Calculated properties

| compound | space group | system | method | energy relative to the unstrained cell [meV/atom] | mean in-plane stress, positive in tension [GPa] |
|---|---|---|---|---|---|
| Ti3MoAl8 | Imm2 | -3% biaxial strain in the (001) plane | EAM (force field) | 6.856 | -2.374 |